Ga₄CuPt₃Sr₂ (space group P4̄m2)
functional: r2SCAN meta-GGA
plasma frequency: 4.72 eV
rms Fermi velocity: 6.16 ×10⁵ m/s
resistivity times mean free path: 13.9 ×10⁻¹⁶ Ω m²
lowest plasma frequency: 3.38 eV
highest plasma frequency: 5.26 eV
resistivity times mean free path along best axis: 11.0 ×10⁻¹⁶ Ω m²

In₃PtPdSc₃ (space group P6̄)
functional: r2SCAN meta-GGA
plasma frequency: 3.80 eV
rms Fermi velocity: 4.42 ×10⁵ m/s
resistivity times mean free path: 16.8 ×10⁻¹⁶ Ω m²
lowest plasma frequency: 2.92 eV
highest plasma frequency: 5.13 eV
resistivity times mean free path along best axis: 9.84 ×10⁻¹⁶ Ω m²

Hf₂Se₃ (space group C2/m)
functional: r2SCAN meta-GGA
plasma frequency: 3.97 eV
rms Fermi velocity: 5.65 ×10⁵ m/s
resistivity times mean free path: 18.8 ×10⁻¹⁶ Ω m²
lowest plasma frequency: 3.04 eV
highest plasma frequency: 4.38 eV
resistivity times mean free path along best axis: 16.3 ×10⁻¹⁶ Ω m²

AlZr₅ (space group Cm)
functional: r2SCAN meta-GGA
plasma frequency: 2.54 eV
rms Fermi velocity: 2.58 ×10⁵ m/s
resistivity times mean free path: 21.4 ×10⁻¹⁶ Ω m²
lowest plasma frequency: 1.72 eV
highest plasma frequency: 3.47 eV
resistivity times mean free path along best axis: 12.2 ×10⁻¹⁶ Ω m²

Bi₂La₃Se (space group Immm)
functional: r2SCAN+rVV10
plasma frequency: 3.13 eV
rms Fermi velocity: 5.90 ×10⁵ m/s
resistivity times mean free path: 30.2 ×10⁻¹⁶ Ω m²
lowest plasma frequency: 2.93 eV
highest plasma frequency: 3.35 eV
resistivity times mean free path along best axis: 27.3 ×10⁻¹⁶ Ω m²

Pt₄Pd₂La₂P (space group I4/mmm)
functional: r2SCAN meta-GGA
plasma frequency: 3.99 eV
rms Fermi velocity: 5.37 ×10⁵ m/s
resistivity times mean free path: 18.2 ×10⁻¹⁶ Ω m²
lowest plasma frequency: 2.52 eV
highest plasma frequency: 4.55 eV
resistivity times mean free path along best axis: 13.7 ×10⁻¹⁶ Ω m²

LaFe2GeSi (space group I4mm)
functional: r2SCAN meta-GGA
plasma frequency: 3.55 eV
rms Fermi velocity: 4.53 ×10⁵ m/s
resistivity times mean free path: 21.6 ×10⁻¹⁶ Ω m²
lowest plasma frequency: 3.36 eV
highest plasma frequency: 3.89 eV
resistivity times mean free path along best axis: 20.3 ×10⁻¹⁶ Ω m²

MnCrWTa (space group F4̄3m)
functional: r2SCAN meta-GGA
plasma frequency: 3.57 eV
rms Fermi velocity: 4.50 ×10⁵ m/s
resistivity times mean free path: 19.2 ×10⁻¹⁶ Ω m²

AlIn₂ (space group I4/mcm)
functional: r2SCAN meta-GGA
plasma frequency: 8.70 eV
rms Fermi velocity: 13.0 ×10⁵ m/s
resistivity times mean free path: 8.73 ×10⁻¹⁶ Ω m²
lowest plasma frequency: 8.61 eV
highest plasma frequency: 8.88 eV
resistivity times mean free path along best axis: 8.55 ×10⁻¹⁶ Ω m²

CaSr₃As₂N (space group Immm)
functional: r2SCAN+rVV10
plasma frequency: 2.16 eV
rms Fermi velocity: 3.54 ×10⁵ m/s
resistivity times mean free path: 39.9 ×10⁻¹⁶ Ω m²
lowest plasma frequency: 1.10 eV
highest plasma frequency: 2.88 eV
resistivity times mean free path along best axis: 24.6 ×10⁻¹⁶ Ω m²

MoW₂ (space group I4/mmm)
functional: r2SCAN meta-GGA
plasma frequency: 7.51 eV
rms Fermi velocity: 8.90 ×10⁵ m/s
resistivity times mean free path: 8.14 ×10⁻¹⁶ Ω m²
lowest plasma frequency: 7.46 eV
highest plasma frequency: 7.63 eV
resistivity times mean free path along best axis: 7.67 ×10⁻¹⁶ Ω m²

Pd₃RuAs₂ (space group Ibam)
functional: r2SCAN meta-GGA
plasma frequency: 2.34 eV
rms Fermi velocity: 5.11 ×10⁵ m/s
resistivity times mean free path: 47.9 ×10⁻¹⁶ Ω m²
lowest plasma frequency: 2.12 eV
highest plasma frequency: 2.50 eV
resistivity times mean free path along best axis: 43.2 ×10⁻¹⁶ Ω m²

SrAu2ZnIn (space group I-4m2)
functional: r2SCAN meta-GGA
plasma frequency: 5.92 eV
rms Fermi velocity: 7.99 ×10⁵ m/s
resistivity times mean free path: 12.1 ×10⁻¹⁶ Ω m²
lowest plasma frequency: 5.09 eV
highest plasma frequency: 6.29 eV
resistivity times mean free path along best axis: 10.4 ×10⁻¹⁶ Ω m²

WIrCsO₆ (space group Imma)
functional: r2SCAN meta-GGA
plasma frequency: 0.74 eV
rms Fermi velocity: 0.98 ×10⁵ m/s
resistivity times mean free path: 101 ×10⁻¹⁶ Ω m²
lowest plasma frequency: 0.59 eV
highest plasma frequency: 0.93 eV
resistivity times mean free path along best axis: 74.3 ×10⁻¹⁶ Ω m²

Al₂Nb₅C₃ (space group R3̄m)
functional: r2SCAN meta-GGA
plasma frequency: 3.30 eV
rms Fermi velocity: 4.43 ×10⁵ m/s
resistivity times mean free path: 22.8 ×10⁻¹⁶ Ω m²
lowest plasma frequency: 1.27 eV
highest plasma frequency: 3.94 eV
resistivity times mean free path along best axis: 16.2 ×10⁻¹⁶ Ω m²

In₂Au₇CaSi₂ (space group C2/m)
functional: r2SCAN meta-GGA
plasma frequency: 4.45 eV
rms Fermi velocity: 6.70 ×10⁵ m/s
resistivity times mean free path: 17.9 ×10⁻¹⁶ Ω m²
lowest plasma frequency: 3.76 eV
highest plasma frequency: 5.22 eV
resistivity times mean free path along best axis: 13.9 ×10⁻¹⁶ Ω m²

PtPd₂Mo (space group I4/mmm)
functional: r2SCAN meta-GGA
plasma frequency: 5.31 eV
rms Fermi velocity: 5.26 ×10⁵ m/s
resistivity times mean free path: 9.77 ×10⁻¹⁶ Ω m²
lowest plasma frequency: 3.33 eV
highest plasma frequency: 6.06 eV
resistivity times mean free path along best axis: 7.79 ×10⁻¹⁶ Ω m²

Y4Sb2AsSe (space group P2/m)
functional: r2SCAN+rVV10
plasma frequency: 3.69 eV
rms Fermi velocity: 7.76 ×10⁵ m/s
resistivity times mean free path: 28.2 ×10⁻¹⁶ Ω m²
lowest plasma frequency: 3.64 eV
highest plasma frequency: 3.74 eV
resistivity times mean free path along best axis: 27.5 ×10⁻¹⁶ Ω m²

Sc3Zn3C (space group Fd-3m)
functional: r2SCAN meta-GGA
plasma frequency: 1.73 eV
rms Fermi velocity: 2.05 ×10⁵ m/s
resistivity times mean free path: 35.0 ×10⁻¹⁶ Ω m²

Ti2AlSi2 (space group P4/mbm)
functional: r2SCAN meta-GGA
plasma frequency: 3.03 eV
rms Fermi velocity: 3.26 ×10⁵ m/s
resistivity times mean free path: 18.8 ×10⁻¹⁶ Ω m²
lowest plasma frequency: 2.92 eV
highest plasma frequency: 3.24 eV
resistivity times mean free path along best axis: 16.8 ×10⁻¹⁶ Ω m²

Pt₂MgLa₂ (space group P4/mbm)
functional: r2SCAN meta-GGA
plasma frequency: 3.64 eV
rms Fermi velocity: 4.38 ×10⁵ m/s
resistivity times mean free path: 17.1 ×10⁻¹⁶ Ω m²

Au₂Pd₂Sc₃ (space group C2/m)
functional: r2SCAN meta-GGA
plasma frequency: 3.28 eV
rms Fermi velocity: 3.24 ×10⁵ m/s
resistivity times mean free path: 17.6 ×10⁻¹⁶ Ω m²
lowest plasma frequency: 2.94 eV
highest plasma frequency: 3.65 eV
resistivity times mean free path along best axis: 15.2 ×10⁻¹⁶ Ω m²

Ga₂Pt₂NiMnTi₂ (space group P4̄m2)
functional: r2SCAN meta-GGA
plasma frequency: 1.87 eV
rms Fermi velocity: 1.72 ×10⁵ m/s
resistivity times mean free path: 27.1 ×10⁻¹⁶ Ω m²
lowest plasma frequency: 1.68 eV
highest plasma frequency: 1.95 eV
resistivity times mean free path along best axis: 24.6 ×10⁻¹⁶ Ω m²

Ir₂La₄Se (space group R3̄m)
functional: r2SCAN+rVV10
plasma frequency: 1.19 eV
rms Fermi velocity: 2.15 ×10⁵ m/s
resistivity times mean free path: 83.2 ×10⁻¹⁶ Ω m²
lowest plasma frequency: 0.89 eV
highest plasma frequency: 1.31 eV
resistivity times mean free path along best axis: 69.7 ×10⁻¹⁶ Ω m²